Task: estimate the HSE06@PBE result for WMo3S4Se4 (space group Pm) (-2% biaxial strain parallel to (001)).
Answer: calculated E_gap 1.26 eV

Q: What does BKS (force field) give for stishovite (SiO2) (space group P4_2/mnm)?
A: The total-energy difference E − E_P6322 is -134.0 meV/atom.

Task: estimate the SevenNet-l3i5 (machine-learned potential) result for Fe2C (space group Pnnm) (+3% biaxial strain in the (100) plane).
Answer: volume 9.8 Å³ per atom

Q: What does PBEsol give for Ag2BiSb (space group P-6m2)?
A: The ΔEf is 0.07 eV atom⁻¹.